Calculated properties

* Na2PdS2 (Cmc21), O substituting for S (5-fold site), 1 in 20: DFT-PBEsol ΔE_sub 0.01 eV
* zinc-blende InAs, chlorine on the arsenic site (Cl_As), 1 in 16: TM (remark: doubtful: it includes the strain energy of another functional's geometry) ΔE_sub 0.83 eV
* 1T'-TaTe2 (C2/m), Hf substituting for Ta (site 1 of 2), 1 in 9: r2SCAN+D3(BJ) ΔE_sub -1.09 eV
* monoclinic ordered CdS0.6Te0.4 (Cm, monoclinic), chlorine on the sulfur site (Cl_S) (site 3 of 3), 1 in 9: DFT (LDA) (remark: doubtful: it includes the strain energy of another functional's geometry) ΔE_sub 0.54 eV
* hexagonal Au5Ca (P6/mmm, hexagonal), palladium on the gold site (Pd_Au) (8-fold site), 1 in 30: SevenNet-0 (machine-learned potential) ΔE_sub -0.25 eV
* rock-salt ScS (Fm-3m), Cu substituting for Sc, 1 in 16: PET-OMat-S (machine-learned potential) ΔE_sub 2.43 eV
* tetragonal Zn3Cu4 (I4/mmm, tetragonal), gallium on the zinc site (Ga_Zn) (next to 6 Cu and 8 Zn), 1 in 15: r2SCAN+rVV10 ΔE_sub 0.09 eV
* trigonal WNbTa2S8 (P3m1, trigonal), phosphorus on the sulfur site (P_S) (site 4 of 8), 1 in 32: GAM (remark: doubtful: it includes the strain energy of another functional's geometry) ΔE_sub 1.78 eV
* monoclinic WBa2O3F4 (Cc, monoclinic), selenium on the oxygen site (Se_O) (site 3 of 3), 1 in 12: DFT-PBEsol ΔE_sub 4.94 eV
* tetragonal Ga2CuSc (P4/mmm, tetragonal), lutetium on the scandium site (Lu_Sc), 1 in 8: DFT-HSE06 ΔE_sub 0.30 eV
* triclinic Zr3S5Se (P1, triclinic), bromine on the selenium site (Br_Se), 1 in 4: rVV10 (remark: doubtful) ΔE_sub -0.69 eV
* pyrite PtN2, bismuth on the platinum site (Bi_Pt), 1 in 8: DFT-PBEsol ΔE_sub 3.51 eV
* rhombohedral ordered Cd0.25Hg0.75Se0.25Te0.75 (R3m, rhombohedral), bromine on the selenium site (Br_Se), 1 in 4: r2SCAN+D4 ΔE_sub -0.08 eV
* rutile IrO2, phosphorus on the iridium site (P_Ir), 1 in 8: MS2 (remark: doubtful: it includes the strain energy of another functional's geometry) ΔE_sub -2.10 eV
* tetragonal SrCsCl3 (P4/mbm, tetragonal), bromine on the chlorine site (Br_Cl) (2-fold site), 1 in 18: DFT-r2SCAN ΔE_sub 0.39 eV
* hexagonal Pt2Si3 (P63/mmc, hexagonal), lead on the platinum site (Pb_Pt), 1 in 12: DFT-r2SCAN ΔE_sub 4.25 eV
* rock-salt ZrC (Fm-3m), Nb substituting for Zr, 1 in 16: DFT-HSE06 (remark: doubtful: it includes the strain energy of another functional's geometry) ΔE_sub 0.35 eV
* tetragonal BiZn3Pd12 (P4/mmm, tetragonal), aluminum on the zinc site (Al_Zn) (site 2 of 2), 1 in 6: AM05 (remark: doubtful: it includes the strain energy of another functional's geometry) ΔE_sub -1.29 eV
* sodalite-type Al6Ca4O13, mercury on the aluminum site (Hg_Al), 1 in 12: LAK (remark: doubtful: it includes the strain energy of another functional's geometry) ΔE_sub 10.57 eV
* trigonal InIrGd (P31m, trigonal), nickel on the iridium site (Ni_Ir) (next to 6 Gd and 3 In), 1 in 9: DFT-HSE06 (remark: doubtful: it includes the strain energy of another functional's geometry) ΔE_sub 0.78 eV
* CdHg2S2Se (Cmc21), As substituting for Se, 1 in 6: SCAN+rVV10 (remark: doubtful: it includes the strain energy of another functional's geometry) ΔE_sub 1.69 eV
* rhombohedral ordered Sc0.25In0.5Al0.25N (R3m, rhombohedral), germanium on the aluminum site (Ge_Al), 1 in 4: r2SCAN+rVV10 ΔE_sub 4.12 eV
* tetragonal La2MgCa (P4/mmm, tetragonal), zirconium on the calcium site (Zr_Ca), 1 in 8: DFT-r2SCAN ΔE_sub 1.01 eV
* monoclinic ScLaGeO5 (C2/c, monoclinic), zirconium on the lanthanum site (Zr_La), 1 in 4: PET-OMat-S (machine-learned potential) ΔE_sub 2.33 eV
* rhombohedral SnIn4Se8 (R3m, rhombohedral), bromine on the selenium site (Br_Se) (next to 3 In), 1 in 16: MACE-MPA-0 (machine-learned potential) ΔE_sub -0.97 eV
* AlTi3C2 MAX phase, antimony on the aluminum site (Sb_Al), 1 in 8: PET-MAD-S 1.6 (machine-learned potential) ΔE_sub -0.56 eV
* triclinic Y6As2PTe3 (P-1, triclinic), chlorine on the tellurium site (Cl_Te) (site 2 of 2), 1 in 9: PET-OMAD-S (machine-learned potential) ΔE_sub 0.02 eV
* hexagonal CuY2As2 (P63/mmc, hexagonal), lutetium on the yttrium site (Lu_Y), 1 in 12: DFT-PBEsol ΔE_sub 0.34 eV
* rhombohedral CoFe3Si4 (R3, rhombohedral), copper on the iron site (Cu_Fe), 1 in 12: DFT-PBEsol ΔE_sub 0.96 eV
* monoclinic Ti2Al2GeO9 (C2/m, monoclinic), hydrogen on the oxygen site (H_O) (site 3 of 7), 1 in 18: r2SCAN+D3(BJ) ΔE_sub 4.04 eV
* rhombohedral ScY3O6 (R-3, rhombohedral), sulfur on the oxygen site (S_O) (site 2 of 2), 1 in 24: MACE-MPA-0 (machine-learned potential) ΔE_sub 3.46 eV
* β-MoGe2 (I4/mmm, tetragonal), manganese on the germanium site (Mn_Ge), 1 in 18: DFT-r2SCAN ΔE_sub 0.49 eV